DFT results

compound	case	theory	atomic volume [A^3/atom]
antifluorite Be2Si	-1% (001) biaxial strain	DFT (r2SCAN)	12